Simulation summary

InGaZnO4 [R3m], +1% uniaxial strain along [0001] / PET-OMAD-S+D3(BJ) (machine-learned potential) / volume 11.6 Å³/atom
monoclinic aluminum hafnium oxide (Al2Hf2O7) [C2/m, no. 12] / DFT (PBEsol) / volume 12.1 Å³/atom
PdMn7 [Fm-3m], -1% biaxial strain in the (001) plane / r2SCAN meta-GGA (remark: doubtful) / volume 15.4 Å³/atom
AgAuAl2O4 [P-6m2] / r2SCAN+D3(BJ) / volume 10.9 Å³/atom
tetragonal Ta-W compound TaW [P4/nmm, no. 129] / PET-OMAD-S (machine-learned potential) / volume 16.6 Å³/atom
SrAlO3 [Pm-3m] / OFR2 / volume 10.9 Å³/atom
InB4N5 [I-4m2] / DFT-LDA / volume 7.2 Å³/atom
monoclinic scandium titanium oxide (Sc2Ti4O11) [C2/m, no. 12] / DFT (PBEsol) / volume 11.7 Å³/atom
triclinic Zn2SnSiAsP3 [P1, no. 1] / HSE06 hybrid DFT / volume 21.5 Å³/atom
RuRh2Pt [I-4m2], +1% uniaxial strain along [001] / PET-OMat-S (machine-learned potential) / volume 14.4 Å³/atom
trigonal sodium calcium lanthanum bromide (NaCaLaBr6) [P3, no. 143] / r2SCAN meta-GGA / volume 28.3 Å³/atom
monoclinic Al3BNP3 [Cm, no. 8] / DFT (PBEsol) / volume 15.5 Å³/atom